First-principles data

[WC] monoclinic FrLiAg2S2 (C2/m) (remark: doubtful: it includes the strain energy of another functional's geometry): FrLi3S2–FrAg3S2 mixing energy (P-3m1 endmembers as reference) = -20.85 meV/atom